Calculated properties

crystal  case  method  remark  result
Si(100)-(2×1), with one Br on each dimer atom  etch step (*Si)2(*SiBr)SiBr + H2O(g) → (*Si)2SiBr(OH) + *SiHBr (H2O breaking the Si-Si dimer bond), 1.18 nm² cell  transition-state theory on rev-vdW-DF2//r2SCAN+rVV10  r2SCAN+rVV10 missed its lab check on barriers  log10 of the elementary-step rate per free surface site in s⁻¹ from the gas at p = 1 Torr and T = 25 °C -21.9; log10 of the elementary-step rate per free surface site in s⁻¹ from the gas at p = 1 Torr and T = 250 °C -11.6; log10 of the elementary-step rate per free surface site in s⁻¹ from the gas at p = 1 Torr and T = 600 °C -6.0; log₁₀[k(25 °C)/s⁻¹] for reaction from the adsorbed complex -16.4
a-SiO2 with 4.1 OH/nm²  etch step (*O)SiF3 + HCl(g) → *OH + SiClF3(g) (HCl breaking the last Si-O back bond; once the site has reacted with 1 HF), Si site with initial d(Si–F) = 1.56, 1.57, 1.57 Å and d(Si–O) = 1.59 Å, 1.45 nm² supercell  transition-state theory on RPBE//r2SCAN+rVV10  r2SCAN+rVV10 missed its lab check on barriers; one patch of a glass that a learned potential made; one site of one small amorphous model; the surface is metastable, as it has a lower form  log10 of the gas-surface reaction rate per open site in s⁻¹ at 1 Torr and 25 °C, gas phase as the initial state -22.4; log10 of the gas-surface reaction rate per open site in s⁻¹ at 1 Torr and 250 °C, gas phase as the initial state -12.0; log10 of the gas-surface reaction rate per open site in s⁻¹ at 1 Torr and 600 °C, gas phase as the initial state -6.3